Computed values

Calculations on Cd3SnTe4 (space group I-42m) with DFT-LDA (remark: doubtful: it includes the strain energy of another functional's geometry) yield a heat of formation of -0.18 eV/atom.
With DFT-LDA, we obtain for Cs3In2I5 (space group C2/m) a heat of formation of -1.39 eV/atom.
With DFT-LDA, we obtain for AgGa4InS4Se4 (space group P-42m, #111) a heat of formation of -0.59 eV/atom.
Calculations on Au2CuIn2Sb (space group R3m, #160) with HSE yield a heat of formation of -0.10 eV/atom.
Calculations on Ag3CrS4 (space group P-43m, #215) with HSE (remark: doubtful) yield a heat of formation of -0.19 eV/atom.
With HSE, we obtain for Pb4HgS3Se2 (space group R3m) a heat of formation of -0.47 eV/atom.
Calculations on TaNbCN (space group Imm2) with DFT-LDA yield a heat of formation of -1.05 eV/atom.
With r2SCAN+rVV10, we obtain for GePtSe2Te2 (space group P-1, #2) (remark: doubtful: it relaxed to a cell whose proportions differ from the given one's by over 8%) a heat of formation of -0.26 eV/atom.
With PET-OMat-S (machine-learned potential), we obtain for PtBr2 (space group P21/c) a heat of formation of -0.38 eV/atom. As measured, PtBr2 (phase not stated) has a formation enthalpy of -82 kJ/mol (298 K).
With r²SCAN, we obtain for C2Ga2Mn3V (space group P3m1, #156) a heat of formation of -0.30 eV/atom.
Calculations on ZrAg5Sb (space group P4/mmm) with r2SCAN+SOC yield a heat of formation of 0.18 eV/atom.
With BLYP, we obtain for CaN2O4Ta2Zn (space group I-42m, #121) (remark: doubtful: it includes the strain energy of another functional's geometry) a heat of formation of -1.96 eV/atom.
With r2SCAN+D3(BJ)-ATM, we obtain for SbTaTi (space group P4/nmm, #129) a heat of formation of -0.15 eV/atom.
With DFT-LDA, we obtain for Al4Br4S2SeTe (space group P1, #1) (remark: doubtful: it includes the strain energy of another functional's geometry) a heat of formation of -1.10 eV/atom.
Calculations on InS3Sb (space group Cmc2_1, #36) with rVV10 yield a heat of formation of -0.49 eV/atom.
Calculations on NbBiO5 (space group P4/n) with GGA-PBEsol yield a heat of formation of -1.58 eV/atom.
With MACE-MPA-0 (machine-learned potential), we obtain for Sc4ZnZr (space group P4/mmm, #123) a heat of formation of -0.10 eV/atom.
With r²SCAN, we obtain for C40 Ge2Ta a heat of formation of -0.20 eV/atom.
With HSE, we obtain for Ag2HgS2SeSnTe (space group P1, #1) a heat of formation of -0.30 eV/atom.
Calculations on BeCd3S4 (space group I-42m, #121) with GGA-PBEsol yield a heat of formation of -0.74 eV/atom.
With DFT-LDA, we obtain for Mg2NiAg (space group P4/mmm) a heat of formation of -0.19 eV/atom.
With GGA-PBEsol, we obtain for Pb5SSe3Te (space group R3m, #160) a heat of formation of -0.50 eV/atom.
With r²SCAN, we obtain for Au2BaNi (space group R-3m, #166) a heat of formation of -0.38 eV/atom.
Calculations on Pt3VY2 (space group R-3m, #166) with PET-OMat-S (machine-learned potential) yield a heat of formation of -0.94 eV/atom.